We ran r²SCAN molecular dynamics on the Hf PKA in hafnium oxide (monoclinic baddeleyite structure, axes a < b < c, β = 99°, bonded to 7 O, 192-atom cell at 0 K, kicked along [0.39 -0.19 -1], 57° from pointing at a bonded neighbour, on a line that passes 1.2 Å from the O atom 3.5 Å ahead, one trajectory after a recoil of 42.8 eV) (remark: may be off, as a trajectory didn't conserve energy well) and found that its displacement of the primary knock-on atom from its lattice site at 1040.06 fs is 0.18 Å.